Simulation summary

* Br4 Sn1 [P21/c]: r2SCAN+rVV10 shear modulus 5 GPa, Young's modulus 13 GPa
* C2 Si1 Ti4 [Cmcm]: r2SCAN shear modulus 123 GPa, Young's modulus 304 GPa
* Cd3 In1 Y4 [R-3m]: r2SCAN+rVV10 shear modulus 34 GPa, Young's modulus 87 GPa
* γ-FeO(OH) [Cmc21]: r2SCAN+U+rVV10 shear modulus 51 GPa, Young's modulus 132 GPa
* B2 Mo1 V1 [Amm2]: r2SCAN shear modulus 225 GPa, Young's modulus 542 GPa
* Ga4 Ni1 Sm1 [Cmcm]: r2SCAN shear modulus 53 GPa, Young's modulus 134 GPa
* In1 Mg9 [P-6m2]: r2SCAN shear modulus 22 GPa, Young's modulus 55 GPa
* Ag3AsS4 [P-43m]: r2SCAN shear modulus 13 GPa, Young's modulus 35 GPa